{"compound": "Mn at the Σ13 (510)[001] symmetric tilt grain boundary in fcc Cu", "system": "one solute atom per 0.98 nm²", "method": "r²SCAN", "remark": "this method missed its lab check", "ΔE_seg for the most stable segregation site, bulk Cu substitutional reference (negative = attractive) [eV]": -0.60}